Computed values

- beta-Ga$_{2}$O$_{3}$, pair made of the H interstitial and a Fe dopant on a Ga site ($\mathrm{H_{i}}$–$\mathrm{Fe_{Ga}}$), on the Ga site with 6 O neighbours at a mean 2.00 Å, net spin 5 μB at charge +1 and 4 μB at charge 0, in a metastable form at charge +1: HISS (remark: the host also self-traps holes; such values missed their lab check) vertical emission energy for radiative hole capture at charge state 0 2.26 eV, vertical valence-band-to-defect transition energy, initial charge +1 4.45 eV
- InGaZnO4 (space group P2/m), Hf on In's site next to interstitial O, with its cations ordered, on the In site with 6 O neighbours at a mean 2.19 Å, net spin 1 μB at charge +2 and 0 μB at charge +1: HISS (remark: such values missed their lab check) vertical optical emission energy, conduction band to defect, charge +2 before capture 1.36 eV, vertical valence-band-to-defect transition energy, initial charge +2 2.69 eV
- monoclinic HfO$_{2}$, pair made of the N interstitial and a Ti dopant on a Hf site ($\mathrm{N_{i}}$–$\mathrm{Ti_{Hf}}$), net spin 1 μB at charge 0 and 0 μB at charge -1: HSE (remark: one charge is never the lowest (negative U); the host also self-traps holes; such energies were too low in their lab check) vertical emission energy for radiative hole capture at charge state -1 1.08 eV, vertical valence-band-to-defect transition energy, initial charge 0 4.12 eV
- c-Si, pair made of a S substitutional and a Ge substitutional ($\mathrm{S_{Si}}$–$\mathrm{Ge_{Si}}$), net spin 0 μB at charge +2 and 1 μB at charge +1: DD-r2SCAN (remark: such values missed their lab check) vertical optical emission energy, conduction band to defect, charge +2 before capture 0.64 eV, vertical electron photoionization energy of the defect in charge state +1 0.90 eV, vertical emission energy for radiative hole capture at charge state +1 0.25 eV, vertical valence-band-to-defect transition energy, initial charge +2 0.51 eV
- 3C-SiC (space group No. 216), Be dopant on a Si site ($\mathrm{Be_{Si}}$), net spin 1 μB at charge -1 and 0 μB at charge -2: HSE (remark: such energies were too low in their lab check) vertical optical emission energy, conduction band to defect, charge -1 before capture 0.27 eV, vertical electron photoionization energy of the defect in charge state -2 1.54 eV, vertical emission energy for radiative hole capture at charge state -2 0.69 eV, vertical valence-band-to-defect transition energy, initial charge -1 1.96 eV
- C-type Y$_{2}$O$_{3}$, Cl dopant on an O site ($\mathrm{Cl_{O}}$), net spin 1 μB at charge 0 and 2 μB at charge -1: DD-r2SCAN (remark: the host also self-traps holes; such values missed their lab check) vertical emission energy for radiative hole capture at charge state -1 4.49 eV
- alpha-Al$_{2}$O$_{3}$, Re dopant on an Al site ($\mathrm{Re_{Al}}$), net spin 0 μB at charge +4 and 1 μB at charge +3: HISS (remark: an unsure charge correction; such values missed their lab check) vertical optical emission energy, conduction band to defect, charge +4 before capture 7.45 eV, vertical valence-band-to-defect transition energy, initial charge +4 2.00 eV
- ordered Hf$_{0.5}$Zr$_{0.5}$O$_{2}$ (space group No. 7), Au dopant on a Hf site ($\mathrm{Au_{Hf}}$), net spin 0 μB at charge -3 and 1 μB at charge -4: DD-r2SCAN (remark: it has rearranged away from the named sites; one charge is never the lowest (negative U); the host also self-traps holes; such values missed their lab check) vertical emission energy for radiative hole capture at charge state -4 4.05 eV